Calculated properties

Formula; System; Theory; Remark; Barrier to diffuse 10 Å from its lowest-energy site [eV]
interstitial Rh in amorphous InGaZnO4; total charge +2, sample mean over the set of cells; DFT (r2SCAN); "not checked against measurements; a learned potential made the glass; charge or spin leaves the guest in some cells; a lower path may be missing"; 3.02
an extra Zn atom in amorphous SiO2; charge 0, mean over cells; PBEsol on r2SCAN geometries; "not checked against measurements; a learned potential made the glass"; 0.88
interstitial Cu in amorphous ZrSiO4; total charge +2, sample mean over the set of cells; DD-PBE0 on r2SCAN geometries; "not checked against measurements; a learned potential made the glass"; 2.09
interstitial Li in amorphous SiO2; total charge +1, sample mean over the set of cells; DFT (r2SCAN); "this method missed its lab check; a learned potential made the glass"; 0.59
an extra Cd atom in amorphous SiO2; charge 0, mean over cells; r2SCAN+rVV10 on r2SCAN geometries; "not checked against measurements; a learned potential made the glass"; 1.35
extra Sn atom in fluorosilicate glass (SiOF) with 7% F; total charge +1, sample mean over the set of cells; PBEsol on r2SCAN geometries; "not checked against measurements; the glass is a bond-switching model; a lower path may be missing"; 0.92
an extra Al atom in amorphous WO3; charge +3, mean over cells; HSE06 on r2SCAN geometries; "not checked against measurements; a learned potential made the glass; a lower path may be missing"; 2.94
an extra Be atom in amorphous Al2O3; charge +2, mean over cells; DD-PBE0 on r2SCAN geometries; "not checked against measurements; a learned potential made the glass"; 2.60